Simulation summary

Task: estimate the transition-state theory on optB88-vdW//r²SCAN+rVV10 (no better than guessing on published processes) result for the initial uptake of bis(cyclopentadienyl)dimethylhafnium after the inhibitor butanal (100 Pa; a layer with a one-molecule gap in each cell wherever it stays) on bare W(110) as against amorphous SiO₂ with 4.1 × 10¹⁴ OH/cm² (precursor pressure at the surface 10 Pa) (remark: r2SCAN+rVV10 missed its lab check on sticking probabilities; first steps on ideal surfaces, not a film's selectivity; one patch of a glass that a learned potential made; the limits are for a further step that takes 1 s or no time; the slab has a lower form; this approach missed its lab check on selectivity; uptake on W(110) is rough).
Answer: lower limit of log10 of the uptake-rate ratio W(110)/SiO₂ at 350 °C -5.5 and upper limit of the log10 uptake-rate ratio W(110)/SiO₂ at 350 °C -2.7